First-principles data

SevenNet-l3i5 (machine-learned potential) predicts that the neutral Vac$_\text{Zr}$ defect in ZrTa$_5$C$_6$ (space group P-3m1, #164) (48-atom supercell, referenced to the pure elements) has an energy of formation of 5.42 eV.
PET-MAD-S 1.6 (machine-learned potential) gives InGa$_3$As$_2$Sb$_2$ (space group P3m1, #156) a V/N of 27.3 Å3/atom.
PBE predicts that NaAgCo$_2$O$_4$(010) (space group C2/m, #12) (film 4.3 angstroms in thickness) has a calculated band gap of 0.00 eV.
PBEsol predicts that a (001) film of MgZnO2 (about 11 Å thick, with Cu for the outermost Zn) has a density of states within about 0.2 eV of the Fermi energy of 0.227 states/eV per atom.
PBEsol predicts that a thin (010)-oriented layer of PtNiSi$_2$ (slab thickness of about 12 Å, indexed in the ordered cell, Pt atoms nearest the surface replaced with Ir) has a workfunction of 4.87 eV.
r2SCAN predicts that a sheet of HfSnS2Se2 (space group Pm) (2 layers) (remark: doubtful) has a workfunction of 6.08 eV.
PBEsol gives Ru$_2$Pt(001) (space group Immm, #71) (film 4.1 angstroms in thickness) a surface energy of 3.39 J m⁻².
PBEsol gives the Sb$_\text{S}$ defect in wurtzite CdS (substituted fraction x = 1/18) (remark: doubtful) a M$_{tot}$ per cell of 0.997 μB.